Simulation summary

## Pr6N3S4Br (space group Pnma, #62), (101) facet, outermost layer S (out of PrNS), subsurface Pr, Pr, S, N, Pr2NS2, S, Pr, PrN (out of PrNS) and Pr
r²SCAN results
remark: 4f levels left out
energy of occupied surface states above the valence band maximum: 0.26 eV
isotropic surface stress f (tensile positive): -0.2 N/m

## V2GaO5 (space group C2/c, #15), (001) facet, outermost layer a half layer of V, subsurface O
r2SCAN+U results
energy of occupied surface states above the valence band maximum: 0.37 eV
isotropic surface stress f (tensile positive): -0.6 N/m

## CrFeMgO4 (space group Imma, #74), (110) facet, outermost layer a half layer of Mg, subsurface 2 O
r2SCAN+U results
energy of occupied surface states above the valence band maximum: 0.17 eV
isotropic surface stress f (tensile positive): 1.0 N/m

## SrFe3(PO4)3 (space group Imma), (110) surface, ending in half a plane of Fe over O
r2SCAN+U results
energy of occupied surface states above the valence band maximum: 0.24 eV
isotropic surface stress f (tensile positive): 0.5 N/m

## MgCN2 (space group R-3m, #166), (10-14) facet, outermost layer N, subsurface MgC
r²SCAN results
energy of occupied surface states above the valence band maximum: 0.75 eV
isotropic surface stress f (tensile positive): -1.5 N/m

## MoGdO4Cl (space group C2/m, #12), (001) facet, outermost layer Cl, subsurface Gd, 2 O, O and Mo
r²SCAN results
energy of occupied surface states above the valence band maximum: 0.52 eV
isotropic surface stress f (tensile positive): 0.2 N/m

## Sr4Te3Se (space group P2/c, #13), (010) facet, outermost layer Sr2Te2, subsurface Sr2TeSe
r2SCAN+rVV10 results
energy of occupied surface states above the valence band maximum: 0.49 eV
isotropic surface stress f (tensile positive): 0.6 N/m

## Na2TiF6 (space group P321), (10-10) surface, ending in F over F
r²SCAN results
energy of occupied surface states above the valence band maximum: 0.50 eV
isotropic surface stress f (tensile positive): -0.3 N/m

## Cr2P5O16 (space group P2/c, #13), (010) facet, outermost layer 2 P, subsurface 4 O
r²SCAN results
energy of occupied surface states above the valence band maximum: 0.11 eV
isotropic surface stress f (tensile positive): -1.5 N/m

## Ga4TiO8 (space group C2/m), (71-1) surface, ending in Ga4TiO8 over Ga4TiO8
r²SCAN results
energy of occupied surface states above the valence band maximum: 0.78 eV
isotropic surface stress f (tensile positive): -1.2 N/m

## monoclinic PrAl3B4O12, (10-2) facet, outermost layer O (out of 3 O), subsurface a half layer of B4O6, 2 O (out of 3 O) and PrAl3
r²SCAN results
remark: 4f levels left out
energy of occupied surface states above the valence band maximum: 1.41 eV
unoccupied surface-state position below the conduction band edge: 0.29 eV
isotropic surface stress f (tensile positive): 0.1 N/m

## LiNbO3-type SnMgO3, (11-20) facet, outermost layer O, subsurface 2 O
r²SCAN results
energy of occupied surface states above the valence band maximum: 1.24 eV
unoccupied surface-state position below the conduction band edge: 0.16 eV
isotropic surface stress f (tensile positive): 1.1 N/m

## Ba2CuP2O8 (space group C2/m, #12), (20-1) facet, outermost layer Ba, subsurface O
r²SCAN results
energy of occupied surface states above the valence band maximum: 0.13 eV
isotropic surface stress f (tensile positive): -0.2 N/m

## BiInO3 (space group C2/c), (110) surface, ending in half a plane of In over O
r²SCAN results
energy of occupied surface states above the valence band maximum: 0.23 eV
unoccupied surface-state position below the conduction band edge: 0.96 eV
isotropic surface stress f (tensile positive): -0.2 N/m

## Cr3Sr2O8 (space group P-1, #2), (010) facet, outermost layer O, subsurface O and Sr
r2SCAN+U results
energy of occupied surface states above the valence band maximum: 0.27 eV
isotropic surface stress f (tensile positive): 1.0 N/m

## Na3AlS3 (space group P21/c), (100) surface, ending in S over Na
r²SCAN results
energy of occupied surface states above the valence band maximum: 0.27 eV
unoccupied surface-state position below the conduction band edge: 0.13 eV
isotropic surface stress f (tensile positive): 0.1 N/m

## Ba3Mo2O18P4 (space group P-1, #2), (01-1) facet, outermost layer O (out of BaO2P), subsurface O, BaOP (out of BaO2P) and 2 O
r2SCAN+U results
energy of occupied surface states above the valence band maximum: 0.44 eV
isotropic surface stress f (tensile positive): 0.6 N/m

## Te2Se (space group P6_3mc, #186), (11-20) facet, outermost layer Te2Se, subsurface Te2Se
r2SCAN+rVV10 results
energy of occupied surface states above the valence band maximum: 0.24 eV
isotropic surface stress f (tensile positive): -0.4 N/m

## BaVO6As (space group P2_1/c, #14), (001) facet, outermost layer O, subsurface BaV
r²SCAN results
energy of occupied surface states above the valence band maximum: 0.21 eV
isotropic surface stress f (tensile positive): 0.6 N/m

## Fe2Na4O5 (space group P2_1/c, #14), (10-2) facet, outermost layer O, subsurface Na2FeO
r2SCAN+U results
energy of occupied surface states above the valence band maximum: 0.11 eV
unoccupied surface-state position below the conduction band edge: 0.73 eV
isotropic surface stress f (tensile positive): -0.1 N/m

## Y2Si2O7 (space group P21/m), (12-1) surface, ending in 2 O over 2 O and O
r²SCAN results
energy of occupied surface states above the valence band maximum: 0.85 eV
isotropic surface stress f (tensile positive): 2.1 N/m

## wollastonite-type CaGeO3, (010) facet, outermost layer Ge, subsurface CaO
r²SCAN results
energy of occupied surface states above the valence band maximum: 0.49 eV
unoccupied surface-state position below the conduction band edge: 0.52 eV
isotropic surface stress f (tensile positive): 0.4 N/m

## Y2BaO4 (space group Pnma, #62), (001) facet, outermost layer O, subsurface O and Ba
r²SCAN results
energy of occupied surface states above the valence band maximum: 0.21 eV
unoccupied surface-state position below the conduction band edge: 0.34 eV
isotropic surface stress f (tensile positive): -0.2 N/m

## MgAgAs-type PtTiGe, (110) facet, outermost layer PtTiGe, subsurface PtTiGe
r²SCAN results
energy of occupied surface states above the valence band maximum: 0.23 eV
unoccupied surface-state position below the conduction band edge: 0.62 eV
isotropic surface stress f (tensile positive): 1.5 N/m